Calculated properties

Formula	Space group	Functional	Remark	Result	measured
MgO (100) on a ZrGeO4 (001) substrate	-	r²SCAN+rVV10 with HSE06 band edges	-	valence band discontinuity ΔE_v (positive if higher in MgO) 0.757 eV; conduction band discontinuity ΔE_c (positive if higher in MgO) 1.63 eV	-
CdZnTe2 (100) [zincblende (110)] on a CaZrO3 (100) substrate	-	r²SCAN+rVV10 with HSE06 band edges	-	valence band discontinuity ΔE_v (positive if higher in CdZnTe2) 2.95 eV; conduction band discontinuity ΔE_c (positive if higher in CdZnTe2) -1.15 eV	-
P42/mnm RuO2(101) on P21/c SrNb2O6(101)	-	r²SCAN+rVV10	this method failed a lab check: work of separation	work per unit area to separate the interface into two free surfaces 1.25 J/m^2	-
LiI (100) on a RuP2 (101) substrate	-	r²SCAN+rVV10 with HSE06 band edges	-	valence band discontinuity ΔE_v (positive if higher in LiI) -1.59 eV; conduction band discontinuity ΔE_c (positive if higher in LiI) 2.33 eV	-
CaSe (100) on a Sc2Te3 (001) substrate	-	r²SCAN+rVV10 with HSE06 band edges	-	valence band discontinuity ΔE_v (positive if higher in CaSe) -1.44 eV; conduction band discontinuity ΔE_c (positive if higher in CaSe) 1.08 eV	-
Ir (111) deposited on LiF (100), lattice match 2	-	r²SCAN+rVV10 with HSE06 band edges	this method failed a lab check: a barrier's change between two metals on one substrate	Schottky barrier to the conduction band 7.22 eV; Schottky barrier to the valence band 4.63 eV	-
SrS (100) on a FeAs2 (010) substrate, lattice match 2	-	r²SCAN+rVV10 with HSE06 band edges	-	valence band discontinuity ΔE_v (positive if higher in SrS) -0.123 eV; conduction band discontinuity ΔE_c (positive if higher in SrS) 1.97 eV	-
Ru (10-11) deposited on trigonal SiO2 (10-10)	-	r²SCAN+rVV10 with HSE06 band edges	this method failed a lab check: a barrier's change between two metals on one substrate	Schottky barrier to the conduction band 3.70 eV; Schottky barrier to the valence band 4.16 eV	-
Lu contact to Si (110)	-	r²SCAN with HSE06 band edges	-	Schottky barrier to the conduction band 0.475 eV; Schottky barrier to the valence band 0.644 eV	-
Co2FeAl (111) grown on BAs (111)A, lattice match 3	-	r²SCAN+rVV10	this method failed a lab check: work of separation	work per unit area to separate the interface into two free surfaces 3.82 J/m^2	-
L12 LuAl3	Pm-3m	DFT-r2SCAN	-	volume per atom 18.0 Å³ per atom	-
PbF2 (110) on a BiOI (001) substrate	-	r²SCAN+rVV10 with HSE06 band edges	-	valence band discontinuity ΔE_v (positive if higher in PbF2) -0.242 eV; conduction band discontinuity ΔE_c (positive if higher in PbF2) 3.18 eV	-
ilmenite-type CaPbO3	R-3	DFT-r2SCAN	-	heat of formation -1.96 eV per atom	-
SnS2 (0001) grown on NaBr (100)	-	r²SCAN+rVV10	-	work per unit area to separate the interface into two free surfaces 0.193 J/m^2; minimum atom–atom distance between film and substrate 3.29 angstrom; potential step due to the interface dipole -0.0885 eV	-
Li2ZnBe3B2O8	P-4	DFT-r2SCAN	-	heat of formation -2.55 eV per atom	-
SrSnO3 (010) grown on monoclinic Al2O3 (100)	-	r²SCAN+rVV10	-	work per unit area to separate the interface into two free surfaces 2.22 J/m^2; minimum atom–atom distance between film and substrate 1.90 angstrom; potential step due to the interface dipole -0.668 eV	-
MgI2 (0001) on a RbHoSe2 (0001) substrate	-	r²SCAN+rVV10 with HSE06 band edges	4f levels left out	valence band discontinuity ΔE_v (positive if higher in MgI2) -4.04 eV; conduction band discontinuity ΔE_c (positive if higher in MgI2) -2.46 eV	-
SiO2 (101) (P41212) on a Nb2O5 (100) substrate	-	r²SCAN+rVV10 with HSE06 band edges	-	valence band discontinuity ΔE_v (positive if higher in SiO2) -0.517 eV; conduction band discontinuity ΔE_c (positive if higher in SiO2) 2.93 eV	-
SrF2 (111) grown on Ba2ZrS4 (001)	-	r²SCAN+rVV10	-	work per unit area to separate the interface into two free surfaces 0.497 J/m^2; minimum atom–atom distance between film and substrate 2.63 angstrom; potential step due to the interface dipole 0.0301 eV	-
P63/mmc Ti3AlC2(0001) on Pna21 MgSiN2(010)	-	r²SCAN+rVV10	this method failed a lab check: work of separation	work per unit area to separate the interface into two free surfaces 3.16 J/m^2	-
Sn(100) on InTaO4(010) (wolframite structure)	-	r²SCAN+rVV10	this method failed a lab check: a work of adhesion's change between two substrates	reversible work per unit area to separate the interface into two free surfaces 0.720 J/m^2; metal–substrate work of adhesion W_a (not exceeding 2σ_metal) 0.719 J/m^2	-
L12 Ni3Si	-	DFT-r2SCAN	-	heat of formation -0.44 eV per atom	formation enthalpy -149 kJ/mol (298 K)
Si0.125Ge0.875/GaP0.5Sb0.5 on In0.25Ga0.75As(110)	-	HSE06+SOC	this method failed a lab check: barrier for electrons	conduction band discontinuity ΔE_c (positive if higher in GaP0.5Sb0.5) 0.597 eV	-
CaZnF4 (101) on a B6As (01-12) substrate	-	r²SCAN+rVV10 with HSE06 band edges	-	valence band discontinuity ΔE_v (positive if higher in CaZnF4) -4.39 eV; conduction band discontinuity ΔE_c (positive if higher in CaZnF4) 0.0467 eV	-